Calculations on strontium chromium rhenium oxide (space group No. 225) (+1.5% (111) biaxial strain) with DFT-PBE (remark: doubtful) yield a density of states within about 0.2 eV of the Fermi level of 0.261 states/eV per atom, a spin polarisation near the Fermi level of -99.98 %, a largest spin moment on one atom of 2.359 μB, an energy relative to the unstrained cell of 4.752 meV/atom and a mean in-plane stress, positive in tension of 4.355 GPa.
Calculations on ordered NiSi0.25Ge0.75 (space group No. 6) (+1% (001) biaxial strain) with DFT (LDA) yield a density of states within about 0.2 eV of the Fermi level of 0.311 states/eV per atom.
With DFT-PBE, we obtain for rock-salt titanium mononitride (-2% (110) biaxial strain) a density of states within about 0.2 eV of the Fermi level of 0.410 states/eV per atom, a mean Fermi velocity of 7.161 10⁵ m/s, an energy relative to the unstrained cell of 14.12 meV/atom and a mean in-plane stress, positive in tension of -12.30 GPa.
With DFT-PBE, we obtain for Mo3WNbTa3 (space group No. 35) a density of states within about 0.2 eV of the Fermi level of 0.706 states/eV per atom.
Calculations on Ru2VTa (space group No. 123) (-2.25% (001) biaxial strain) with DFT (LDA) yield a density of states within about 0.2 eV of the Fermi level of 0.855 states/eV per atom and a mean Fermi velocity of 3.996 10⁵ m/s.
With DFT-PBE, we obtain for Ni5CoIrMn (space group No. 47) a density of states within about 0.2 eV of the Fermi level of 1.231 states/eV per atom, a spin polarisation near the Fermi level of -26.67 % and a largest spin moment on one atom of 3.179 μB.
With DFT-PBE, we obtain for VTiGeSi3 (space group No. 5) (+1.6% strain along [001], no Poisson relaxation) a density of states within about 0.2 eV of the Fermi level of 0.354 states/eV per atom, an energy relative to the unstrained cell of 3.833 meV/atom and a uniaxial stress, positive in tension of 5.407 GPa.
With DFT-PBEsol, we obtain for InAg6Si (space group No. 123) (+1% (001) biaxial strain) a density of states within about 0.2 eV of the Fermi level of 0.294 states/eV per atom, an energy relative to the unstrained cell of 0.645 meV/atom and a mean in-plane stress, positive in tension of 0.929 GPa.
Calculations on SnGe (space group R3m) (+1.5% biaxial strain in the (0001) plane, other dimensions held) with DFT-PBEsol yield a density of states within about 0.2 eV of the Fermi level of 0.130 states/eV per atom, an energy relative to the unstrained cell of 4.250 meV/atom and a mean in-plane stress, positive in tension of 1.647 GPa.
Calculations on Re2S2SeTe (space group No. 156) with PBE+D3(BJ) yield a density of states within about 0.2 eV of the Fermi level of 0.728 states/eV per atom.
With TPSS, we obtain for ScNbMo2Fe2 (space group Imm2) (+1% uniaxial strain along [010], other dimensions held) a density of states within about 0.2 eV of the Fermi level of 0.991 states/eV per atom.
With DFT-r2SCAN, we obtain for ordered Ge0.5Si1.5C3 (space group No. 160) (at 1.5 GPa) (remark: doubtful) a density of states within about 0.2 eV of the Fermi level of 0.161 states/eV per atom.